Computed values

formula & symmetry & system & theory & remark & result \\
\hline
(111)-oriented CoSi$_{2}$ with a bare surface ending in the atomic planes Si, Co, Si & - & C atom (bonded to 3 H and N; one of 6 alike) of intact adsorbed SiH(NMe2)3, coverage 0.91 per nm² & r2SCAN ΔSCF on r2SCAN+rVV10 geometries & not checked against measurements; at best metastable, as a reacted form is lower & initial-state part of the C 1s shift (relative to C bonded to 3 H and N in gaseous SiH(NMe2)3, after adding the adsorbate-free surface's work function) 2.48 eV \\
gas-phase ion-pair formation e⁻ + GeCl(NMe2)2 → Ge(NMe2)2⁺ + Cl⁻ + e⁻ & - & - & r2SCAN-D4//ωB97X-D3(BJ) & not checked against measurements & thermochemical threshold energy at 0 K 5.97 eV \\
gas-phase reaction GeBr4 + NH3 → GeBr3(NH2) + HBr & - & - & transition-state theory on ωB97M(2)//PBE0-D3(BJ) & not checked against measurements; the barrier from the reactants' complex may be much higher & log10 of the rate per molecule in s⁻¹ under 100 Pa of the co-reactant (200 °C) -5.0; log10 of the rate per molecule in s⁻¹ under 100 Pa of the co-reactant (300 °C) -3.7; log10 of the rate per molecule in s⁻¹ under 100 Pa of the co-reactant (400 °C) -2.7 \\
amorphous indium gallium zinc oxide with an atomic ratio of In:Ga:Zn = 1:1:4 & - & Ga atom (bonded to 4 O; 3.79 Å from the defect) at an O vacancy (charge 0; the missing O was bonded to 1 In, 1 Ga and 2 Zn; nearest metals Ga at 1.6 Å, Zn at 1.7 Å, In at 2.4 Å, Zn at 2.6 Å and Zn at 3.3 Å) & LAK on r2SCAN geometries & such values missed their lab check; a learned potential made the glass & quadrupole coupling C_Q of ⁷¹Ga 11.1 MHz \\
gas-phase reaction Y(OSiMe3)3 → Y(OSiMe3)2 + OSiMe3 & - & - & a collision-limit estimate on CCSD(T)//PBE0-D3(BJ) & not checked against measurements & log10 of an upper bound on the high-pressure rate constant in s⁻¹ (200 °C) -42.5; log10 of an upper bound on the high-pressure rate constant in s⁻¹ (300 °C) -31.9; log10 of an upper bound on the high-pressure rate constant in s⁻¹ (400 °C) -24.4 \\
bixbyite In$_{2}$O$_{3}$ & Ia$\bar{3}$, cubic & phosphorus at the indium position (P$_\text{In}$), C2-symmetric In site, charge +2, no free-carrier scattering, 1e20 defects/cm³ & r2SCAN + T-matrix and Boltzmann transport & this method missed its lab check on dopants that give free carriers; the defect's scattering is probably a little low & reduction of the lattice thermal conductivity at 300 K 38 %; added thermal resistivity at 300 K 45 m K/kW \\
gas-phase reaction Bi(OMe)3 → BiH(OMe)2 + HCHO & - & - & PBE0-D3(BJ) & - & magnitude of the transition state's imaginary frequency 514 cm-1; C-H distance in the transition state (breaking bond) 1.507 Å; Bi-O distance in the transition state (breaking bond) 2.571 Å; Bi-H distance in the transition state (forming bond) 1.955 Å \\
P6_3mc GaN & - & (0001) film at -3% biaxial strain & HSE06 on r2SCAN+rVV10 geometries & this method missed its lab check & calculated band gap 3.37 eV \\
thermal ALD of Al3Ti on Al-terminated Al3Ti(110) from TiBr4, then Al(CH3)2Cl, then H2 & - & doses: 10 Pa for 2 s then 100 Pa for 10 s then 100 Pa for 10 s, with 5 s purges & a mean-field microkinetic model on RPBE//rev-vdW-DF2 (worse than guessing on published processes) & this model missed its lab check; saturation is unsure, as dense layers rebuild the surface; etching; that may be false, as this functional puts deposition too far uphill & net Al growth per cycle (100 °C) -0.45 atoms/nm²; net Ti growth per cycle (100 °C) -0.15 atoms/nm² \\
gaseous quintet NiH2Cl2 & - & - & ωB97X-D3(BJ) & a species has a lower, rearranged form; a species is a high-lying quintet, not what would really form & dipole moment 1.10 D \\
the reaction MoCp(CO)2(NO)(g) + 4/3 O3(g) → Mo(s) + 7 CO(g) + 5/2 H2(g) + 1/2 N2(g) & - & - & ωB97M(2) with measured sublimation enthalpies & the same calculation in ωB97M-V missed its lab check & reaction enthalpy at 298 K -7.69 eV \\
clean NiSi(010) (Pnma setting, b the shortest axis) & - & C atom (in C3H9Si; bonded to 3 H and Si; one of 3 alike) of reacted SiMe3Cl (split into C3H9Si (on Si) and Cl (on Si)), coverage 0.89 per nm² & PBEsol ΔSCF on r2SCAN+rVV10 geometries & not checked against measurements; the thin slab distorts; the surface is metastable, as it has a lower form; other products may be lower & core-level C 1s binding-energy shift (relative to C bonded to 3 H and Si in gaseous SiMe3Cl, after adding the adsorbate-free surface's work function) -1.84 eV \\
pristine p(2×2)-reconstructed Si(100) with buckled dimers & - & N atom (bonded to 2 C and Ta; one of 3 alike) of intact adsorbed Ta(NMe2)5, coverage 0.85 per nm² & r2SCAN on r2SCAN+rVV10 geometries & partly dissociated, with a bond stretched by over 18%; at best metastable, as a reacted form is lower; less sure, as electrons probably drifted into a level that the hole pulls down & Bader charge of N (with the core hole, counting its charge) -1.19 e; adsorbate's gain of Bader electrons with the core hole (which overstates the charge transfer) 0.35 \\
bare Ru(0001) & - & ordered monolayer of the alkyne C14H26 (R-C≡CH → RCC* + ½ H2, R = dodecyl), 5.29 molecules per nm², 1 per cell & r2SCAN+rVV10 on rev-vdW-DF2 geometries & not checked against measurements & reaction energy per molecule (from the uncoated surface and the gas, negative if favourable) -3.54 eV; work function of the uncoated surface 5.16 eV \\
c-BN & - & carbon at the boron position (C$_\text{B}$), in its lowest form at each charge & r²SCAN & not checked against measurements & lowest principal value of the elastic dipole (positive if it expands the crystal) (charge -1, Fermi level at the valence band top) -0.6 eV; middle principal value of the elastic dipole (positive if it expands the crystal) (charge -1, Fermi level at the valence band top) 6.9 eV; highest principal value of the elastic dipole (positive if it expands the crystal) (charge -1, Fermi level at the valence band top) 20.0 eV \\
hydroxylated α-cristobalite SiO$_{2}$(101) (single silanols, 4.9 OH/nm²) & - & band of the O-H stretch of hydrogen-bonded OH bonded to Si (one mode per cell) at the reacting site after the step O-HfCl3* + NH3 → O-HfCl2(NH2)* + HCl (earlier: HfCl4 binds at O-H and loses Cl as HCl), 1.6 nm² cell & r2SCAN+rVV10 & such values missed their lab check in r2SCAN+rVV10; the product may have lower forms & harmonic wavenumber 3100 cm-1; harmonic wavenumber with D in place of H 2266 cm-1 \\
gaseous BEt3 & - & name: triethylborane & ωB97M-V//ωB97X-D3(BJ) & - & change in the cation's energy on relaxing from the neutral's geometry -0.83 eV \\
8-formula-unit perovskite SrTiO$_{3}$ cell containing 2 Ta in place of Ti and 1 vacant Sr site & - & lowest arrangement found, stress-free, space group P2, pseudocubic axes a ≤ b ≤ c & PBEsol on r2SCAN+rVV10 geometries & this method missed its lab check & optical permittivity along a 5.93; optical permittivity along b 5.99; optical permittivity along c 5.70 \\
the aqueous conversion of [In(C2H8N2)(OH)(H2O)3]²⁺ (octahedral, singlet, ligand bound by 2 amine N) to [In(C2H8N2)(OH)(H2O)4]²⁺ (pentagonal bipyramidal, singlet, ligand bound by 2 amine N) & - & balanced by liquid water; ligand, in any protonation state: ethylenediamine & ωB97M-V/SMD//B3LYP-D4 with 12 explicit outer waters and a learned potential's vibrations & not checked against measurements; unsure by about 10 kJ/mol & standard Gibbs energy change at 25 °C 26.0 kJ/mol \\
acetic acid adsorbed on β-Si3N4(0001) with 6.0 F and 6.0 NH per nm² & - & coverage 0.67 per nm², intact & r2SCAN+rVV10 & - & shortest hydrogen bond (O-H···F, from the adsorbate's H to the acceptor) 1.91 Å; largest change in C-O bond length on adsorption -0.022 Å; largest change in O-H bond length on adsorption 0.007 Å; largest change in C-H bond length on adsorption 0.006 Å \\
clean (110) surface of tungsten & - & (3-aminopropyl)triethoxysilane adsorbed, 1.13 nm² cell & RPBE//r2SCAN+rVV10 & not checked against measurements & molecular adsorption energy (negative if bound) 0.09 eV \\
an O vacancy near the interface of SiO2 on Si0.75Ge0.25(001) strained to Si & - & 2.0 Å into the amorphous SiO2 from interface 1, total charge 0, reaction: Si-Si + H2O → Si-OH + H-Si & HISS & one path at one site in one model; not checked against measurements & energy of the initial state relative to the neutral site alone and H2O in the gas -0.04 eV; energy of the transition state relative to the neutral site alone and H2O in the gas 1.07 eV; energy of the final state relative to the neutral site alone and H2O in the gas -1.41 eV \\
the reaction TiF4* → TiF3* + F* on Si-terminated C54-TiSi2(111) precovered with 17.6 Ti per nm² & - & 1.36 nm² cell & harmonic transition-state theory on optB88-vdW//rev-vdW-DF2 & the same calculation in rev-vdW-DF2 missed its lab check on clean surfaces' barriers; the program warned about an electronic state; the saddle has no imaginary mode on a rigid slab; may be too fast, as any rise to the separated fragments isn't counted & log10 of the forward rate constant in s⁻¹ (200 °C) 11.7; log10 of the forward rate constant in s⁻¹ (300 °C) 11.9; log10 of the forward rate constant in s⁻¹ (400 °C) 12.0 \\
Rh & Fm-3m & Hf on Rh's site at the coherent twin boundary on (111) & RPBE on r2SCAN geometries & not checked against measurements & segregation energy (on the site nearest the fault plane, negative if bound) -0.039 eV; segregation energy (on the lowest site near the fault, negative if bound) -0.113 eV \\
the reaction SiF2* → SiF* + F* on Si-terminated TaSi2(10-12) & - & - & RPBE//rev-vdW-DF2 & the surface itself rearranges & activation barrier from the adsorbed reactant 0.63 eV; energy of the transition state relative to the gas-phase reactant -0.69 eV \\
amorphous indium gallium zinc oxide with an atomic ratio of In:Ga:Zn = 3:1:2 & - & O atom (bonded to 3 In and 1 Zn at 2.02 to 2.26 Å) (the highest in coupling of 3 such), defect-free, quenched sample 4 & HSE06 on r2SCAN geometries & such values missed their lab check; a learned potential made the glass & quadrupole coupling C_Q of ¹⁷O 3.99 MHz \\
Si(001)-2x1:H containing one Ge atom in the subsurface position right below the reaction site & - & reaction SiH4(g) + H* → SiH3* + H2(g) (exchange with a surface group; the molecule's Si atom gives one of its own H atoms to the leaving group, and takes the surface's) at a surface Si atom, 2.36 nm² cell & transition-state theory on rev-vdW-DF2//r2SCAN+rVV10 & not checked against measurements; a lower path may exist & log10 of the rate of crossing the barrier in s⁻¹ (from the gas at 1 Torr, per free site, 400 °C) -10.2; log10 of the rate of crossing the barrier in s⁻¹ (from the gas at 1 Torr, per free site, 600 °C) -6.5; log10 of the rate of crossing the barrier in s⁻¹ (from the gas at 1 Torr, per free site, 800 °C) -4.1; log10 of the rate of crossing the barrier in s⁻¹ (from the gas at 1 Torr, per free site, 1000 °C) -2.5 \\
rearranged F-bearing amorphous Al$_{2}$O$_{3}$ surface at an adsorbed HF coverage of 3.6 nm⁻² & - & 1.11 nm² cell & r2SCAN+rVV10 & a rebuilt layer, which a real surface needn't reach; one patch of a glass that a learned potential made & number of broken back bonds in the cell 7 \\
the gas-phase dissociation RuHF3⁻ → RuF3⁻ + H & - & - & ωB97M-V//ωB97X-D3(BJ) & not checked against measurements & dissociation energy at 0 K 2.48 eV \\
adsorbed Ta(NH$_{2}$)(HF)F$_{3}$ species on the N-terminated (10$\bar{1}$1) facet of ε-phase TaN & - & - & rev-vdW-DF2 & - & net Bader charge on the adsorbate -0.60 e; work function change on adsorption (one adsorbate per 1.12 nm²) -0.24 eV; highest harmonic wavenumber of the adsorbate 3638 cm-1 \\
Mo(CO)6 adsorbed on Si-terminated tetragonal MoSi2(112) precovered with 2.4 Cl per nm² & - & 1.65 nm² cell & rev-vdW-DF2 & - & net Bader charge on the adsorbate -0.06 e; work function change on adsorption -0.09 eV; highest harmonic wavenumber of the adsorbate 2096 cm-1 \\
intermetallic Al$_{2}$La & Fd$\bar{3}$m, cubic & 0.2 at.% excess La & PBEsol + transition-state theory with r2SCAN vibrations & the same calculation in r2SCAN missed its lab check on diffusion in compounds; a lower path may exist & Arrhenius activation energy at 300 °C of the net-transport (not tracer) diffusivity of La 1.68 eV; log10 of the net-transport (not tracer) diffusivity of La in cm²/s at 100 °C -27.9; log10 of the net-transport (not tracer) diffusivity of La in cm²/s at 300 °C -19.9; log10 of the net-transport (not tracer) diffusivity of La in cm²/s at 400 °C -17.7 \\